Simulation summary

- solid Ni(C6H14PSe2)2 (C6H14PSe2 has SMILES CC(C)P(=[Se])([Se-])C(C)C), molecular solid crystallizing in P21/c, primitive cell containing 2 formula units: rev-vdW-DF2 mean Ni–Se bond distance 2.359 Å, intermolecular d_min(H···H) 2.15 Å, nearest C–H distance between neighboring molecules 2.81 Å, intermolecular d_min(C···C) 3.48 Å